Calculated properties

compound; symmetry; method; cell volume per atom [Å3/atom]
HfZrTi2Si4; Pm; GGA-PBEsol; 15.9